Calculations on SrNiGa6 intermetallic (P4/mmm) (in the CaNiGa6 lattice) with MACE-MPA-0 (machine-learned potential) yield an elastic constant C44 of 36.76 GPa, a Poisson's ratio (Hill average) of 0.287, a longitudinal speed of sound in a polycrystal of 4.420 km/s, a transverse speed of sound in a polycrystal of 2.415 km/s and an elastic Debye temperature of 303.2 K.

Calculations on HgScAu intermetallic (P-62m) with PET-OMat-S (machine-learned potential) yield an elastic constant C44 of 41.12 GPa, a Poisson's ratio (Hill average) of 0.344, a longitudinal speed of sound in a polycrystal of 3.386 km/s, a transverse speed of sound in a polycrystal of 1.650 km/s and an elastic Debye temperature of 201.5 K.

Calculations on CaLa2HfO6 (calcium lanthanum hafnium oxide) (R-3) with MACE-MPA-0 (machine-learned potential) yield an elastic constant C44 of 46.75 GPa, a Poisson's ratio (Hill average) of 0.251, a longitudinal speed of sound in a polycrystal of 5.042 km/s, a transverse speed of sound in a polycrystal of 2.907 km/s and an elastic Debye temperature of 388.7 K.

With PET-OMat-S (machine-learned potential), we obtain for ZrCr2AlC2 (P63/mmc) an elastic constant C44 of 118.0 GPa, a Poisson's ratio (Hill average) of 0.208, a longitudinal speed of sound in a polycrystal of 7.094 km/s, a transverse speed of sound in a polycrystal of 4.308 km/s and an elastic Debye temperature of 616.8 K.

Calculations on Rh3Au5 intermetallic (I-4m2) with PET-OMat-S (machine-learned potential) yield an elastic constant C44 of 53.12 GPa, a Poisson's ratio (Hill average) of 0.385, a longitudinal speed of sound in a polycrystal of 3.631 km/s, a transverse speed of sound in a polycrystal of 1.573 km/s and an elastic Debye temperature of 208.0 K.

Calculations on Mn7Fe intermetallic (I4/mmm) with SevenNet-0 (machine-learned potential) yield an elastic constant C44 of 114.2 GPa and a Poisson's ratio (Hill average) of 0.395.

Calculations on GaAl2Bi3 intermetallic (P3m1) with PET-OMat-S (machine-learned potential) yield an elastic constant C44 of 17.42 GPa, a Poisson's ratio (Hill average) of 0.266, a longitudinal speed of sound in a polycrystal of 3.229 km/s, a transverse speed of sound in a polycrystal of 1.823 km/s and an elastic Debye temperature of 186.8 K.

Calculations on Y3Sc3Al2N8 (yttrium scandium aluminum nitride) (R3m) with PET-OMAD-S (machine-learned potential) yield an elastic constant C44 of 120.3 GPa, a Poisson's ratio (Hill average) of 0.239, a longitudinal speed of sound in a polycrystal of 8.316 km/s, a transverse speed of sound in a polycrystal of 4.869 km/s and an elastic Debye temperature of 710.4 K.

With HISS, we obtain for LaNiO6Cl (P312) (remark: not the ground state) an elastic constant C44 of 64.77 GPa, a largest spin moment on one atom of 1.738 μB, a Poisson's ratio (Hill average) of 0.325, a longitudinal speed of sound in a polycrystal of 6.833 km/s, a transverse speed of sound in a polycrystal of 3.481 km/s and an elastic Debye temperature of 512.7 K.

Calculations on KTlBr2 (potassium thallium bromide) (R-3m) (in the KTlI2 lattice) with SevenNet-0 (machine-learned potential) yield an elastic constant C44 of 1.79 GPa, a Poisson's ratio (Hill average) of 0.309, a longitudinal speed of sound in a polycrystal of 1.385 km/s, a transverse speed of sound in a polycrystal of 0.728 km/s and an elastic Debye temperature of 67.50 K.

With r²SCAN, we obtain for Re4Fe7RhSi4 (rhenium iron rhodium silicide) (P-43m) an elastic constant C44 of 119.8 GPa, a largest spin moment on one atom of 1.697 μB and a Poisson's ratio (Hill average) of 0.391.

Calculations on Mo8Zn intermetallic (I4/mmm) with PET-OMat-S (machine-learned potential) yield an elastic constant C44 of 77.24 GPa, a Poisson's ratio (Hill average) of 0.340, a longitudinal speed of sound in a polycrystal of 5.701 km/s, a transverse speed of sound in a polycrystal of 2.807 km/s and an elastic Debye temperature of 375.2 K.

Calculations on Hf6PdSn intermetallic (P3) with PET-OMAD-S (machine-learned potential) yield an elastic constant C44 of 59.48 GPa, a Poisson's ratio (Hill average) of 0.311, a longitudinal speed of sound in a polycrystal of 3.672 km/s, a transverse speed of sound in a polycrystal of 1.921 km/s and an elastic Debye temperature of 234.8 K.

With PET-OMat-S (machine-learned potential), we obtain for CsRb2Au3Sb2 (cesium rubidium gold antimonide) (R-3m) an elastic constant C44 of 7.38 GPa, a Poisson's ratio (Hill average) of 0.330, a longitudinal speed of sound in a polycrystal of 1.865 km/s, a transverse speed of sound in a polycrystal of 0.940 km/s and an elastic Debye temperature of 94.58 K.

With r²SCAN, we obtain for LaNiO6Br (P312) (on the lattice of LaNiO6I) an elastic constant C44 of 43.85 GPa, a largest spin moment on one atom of 1.670 μB, a Poisson's ratio (Hill average) of 0.299, a longitudinal speed of sound in a polycrystal of 5.767 km/s, a transverse speed of sound in a polycrystal of 3.087 km/s and an elastic Debye temperature of 431.7 K.

Calculations on SrLa3Mg4 intermetallic (P4/mmm) with PET-OMat-S (machine-learned potential) yield an elastic constant C44 of 27.77 GPa, a Poisson's ratio (Hill average) of 0.283, a longitudinal speed of sound in a polycrystal of 3.556 km/s, a transverse speed of sound in a polycrystal of 1.958 km/s and an elastic Debye temperature of 203.7 K.

Calculations on Hg3STe2 (P3m1) with PET-OMAD-S (machine-learned potential) yield an elastic constant C44 of 10.22 GPa, a Poisson's ratio (Hill average) of 0.378, a longitudinal speed of sound in a polycrystal of 2.757 km/s, a transverse speed of sound in a polycrystal of 1.221 km/s and an elastic Debye temperature of 129.9 K.

Calculations on Ag4NpO5 (silver neptunium oxide) (I4/m) with SevenNet-0 (machine-learned potential) yield an elastic constant C44 of 14.29 GPa, a Poisson's ratio (Hill average) of 0.391, a longitudinal speed of sound in a polycrystal of 3.091 km/s, a transverse speed of sound in a polycrystal of 1.310 km/s and an elastic Debye temperature of 177.4 K.

Calculations on EuMg2AgSi (europium magnesium silver silicide) (I4mm) with SevenNet-0 (machine-learned potential) yield an elastic constant C44 of 18.60 GPa, a Poisson's ratio (Hill average) of 0.328, a longitudinal speed of sound in a polycrystal of 3.817 km/s, a transverse speed of sound in a polycrystal of 1.933 km/s and an elastic Debye temperature of 226.7 K.

With MACE-MPA-0 (machine-learned potential), we obtain for RbFeO6I (P312) an elastic constant C44 of 7.72 GPa, a Poisson's ratio (Hill average) of 0.308, a longitudinal speed of sound in a polycrystal of 3.963 km/s, a transverse speed of sound in a polycrystal of 2.090 km/s and an elastic Debye temperature of 265.3 K.

Calculations on V4MoSi3C8 (P3m1) with PET-OMat-S (machine-learned potential) yield an elastic constant C44 of 47.36 GPa, a Poisson's ratio (Hill average) of 0.340, a longitudinal speed of sound in a polycrystal of 8.105 km/s, a transverse speed of sound in a polycrystal of 3.991 km/s and an elastic Debye temperature of 594.0 K.

With PET-OMat-S (machine-learned potential), we obtain for In2AgAu3Sn3 intermetallic (P3m1) an elastic constant C44 of 10.87 GPa, a Poisson's ratio (Hill average) of 0.400, a longitudinal speed of sound in a polycrystal of 2.814 km/s, a transverse speed of sound in a polycrystal of 1.150 km/s and an elastic Debye temperature of 133.4 K.

With PET-OMat-S (machine-learned potential), we obtain for Pt2In3 intermetallic (P-3m1) an elastic constant C44 of 42.66 GPa, a Poisson's ratio (Hill average) of 0.339, a longitudinal speed of sound in a polycrystal of 3.578 km/s, a transverse speed of sound in a polycrystal of 1.765 km/s and an elastic Debye temperature of 214.3 K.

With rev-vdW-DF2, we obtain for GeSeS (P-4m2) (remark: doubtful: the cell is unstable against strain in DFT) an elastic constant C44 of 10.52 GPa and a Poisson's ratio (Hill average) of 0.302.